| Crystal | Symmetry | Case | Functional | Result |
|---|---|---|---|---|
| Ag2InO4 | I41/a | - | TASK | average DOS within approximately ±0.4 eV of the Fermi level 0.478 states/eV per atom |
| ordered HfSe1.75Te0.25 | P3m1 | - | HSE06+D3(BJ) | average DOS within approximately ±0.4 eV of the Fermi level 0.122 states/eV per atom |
| Sr4Ti4O11 | Amm2 | - | LDA | average DOS within approximately ±0.4 eV of the Fermi level 0.337 states/eV per atom; largest single-site spin moment (m_max) 0.000 μB |
| Co2AlInO8 | P-1 | spin-polarized, FM | r²SCAN | average DOS within approximately ±0.4 eV of the Fermi level 0.347 states/eV per atom; spin polarization near EF -96.59 %; largest single-site spin moment (m_max) 0.867 μB |
| MgRh4ZnGa2 | P4/mmm | P4/mmm order with 33% unlike pairs | GGA-PBEsol | average DOS within approximately ±0.4 eV of the Fermi level 0.312 states/eV per atom; ΔE relative to the P4/mmm ordered structure (100% unlike pairs) 13.94 meV per atom |
| V2W4C3N3 | P3m1 | using the Nb2W4C3N3 cell parameters | LDA | average DOS within approximately ±0.4 eV of the Fermi level 0.343 states/eV per atom |
| Mo3MnSe8 | R-3m | - | r²SCAN+rVV10 | average DOS within approximately ±0.4 eV of the Fermi level 0.561 states/eV per atom; spin polarization near EF 3.74 %; largest single-site spin moment (m_max) 3.555 μB |
| Mo4NiGaS8 | F-43m | - | GGA-PBEsol | average DOS within approximately ±0.4 eV of the Fermi level 0.464 states/eV per atom; G_Hill 40.25 GPa; Young's modulus (Voigt–Reuss–Hill average) 110.2 GPa; single-crystal elastic constant C11 184.2 GPa; single-crystal elastic constant C12 117.4 GPa; single-crystal elastic constant C44 45.58 GPa |